First-principles data

AK13 predicts that InGaScBN4 (#6) has an electron effective mass of 0.27 m_0.

DFT (PBEsol) gives Sn2AlAu4Ag (#25) an average volume per atom of 19 A^3/atom.

DFT (r2SCAN) gives TiP (#225) (on the lattice of ScP) a K_0 of 58 GPa.

DFT (PBEsol) predicts that AuInSb (#216) has an average volume per atom of 25 A^3/atom.